{"compound": "2H-AlN", "system": "B_Al–N_i, charge +1, spin 1, about Cs symmetry, nucleus: B with 4 N at 1.61 to 1.63 Å, part of the defect, 1.62 Å from the atom with the most spin", "method": "DD-PBE0 on HSE06 geometries", "remark": "the ground state is unsure", "isotropic ¹¹B hyperfine coupling a [MHz]": 12.8, "axial ¹¹B hyperfine coupling b (A∥ = a + 2b) [MHz]": 4.98, "quadrupole coupling eQVzz/h of ¹¹B [MHz]": 1.22, "net spin on the atom (in its Voronoi cell) [electrons]": 0.053}
{"compound": "clean Pt(111)", "system": "ordered monolayer of the phosphonic acid C8H19O3P (R-PO(OH)2 → RPO3* + H2, R = octyl), 3.75 molecules per nm², 1 per cell", "method": "rev-vdW-DF2", "remark": "not checked against measurements", "reaction energy per molecule (from the uncoated surface and the gas, negative if favourable) [eV]": -0.39, "reaction energy per area (from the uncoated surface and the gas, negative if favourable) [eV/nm²]": -1.5, "work function of the uncoated surface [eV]": 5.99}
{"compound": "am-Ga2O3", "system": "O atom (neighbours Ga at 1.87 Å (which has 4 O), Ga at 1.87 Å (4 O), Ga at 2.10 Å (4 O); 2.22 Å from the defect) at an O vacancy holding one H (charge -1; as H on metal; the missing O was bonded to 3 Ga; nearest metals Ga at 2.0 Å, Ga at 2.0 Å, Ga at 2.6 Å, Ga at 2.7 Å and Ga at 3.0 Å)", "method": "HSE06 on r2SCAN geometries", "remark": "such values missed their lab check; a learned potential made the glass; metals trap two of the electrons; the sign means little, as η is near 1", "quadrupole coupling C_Q of ¹⁷O [MHz]": -5.45, "field-gradient asymmetry η": 1}
{"compound": "cubic BAs", "space_group": "F-43m", "system": "As on B's site next to a vacancy of B, in its lowest form at each charge", "method": "DFT-HSE06", "remark": "the spin is unsure; not checked against measurements", "change in formation energy at a hydrostatic volume change of -1.5% (charge +1, Fermi level at the valence band top) [meV]": 191, "change in formation energy at a hydrostatic volume change of +1.5% (charge +1, Fermi level at the valence band top) [meV]": -196, "change in formation energy at -2% biaxial strain in the (001) plane in the most favourable orientation (charge +1, Fermi level at the valence band top) [meV]": 250, "change in formation energy at +2% biaxial strain in the (001) plane in the most favourable orientation (charge +1, Fermi level at the valence band top) [meV]": -316, "change in formation energy at -1% strain under uniaxial stress along [110] in the most favourable orientation (charge +1, Fermi level at the valence band top) [meV]": 118, "change in formation energy at +1% strain under uniaxial stress along [110] in the most favourable orientation (charge +1, Fermi level at the valence band top) [meV]": -87}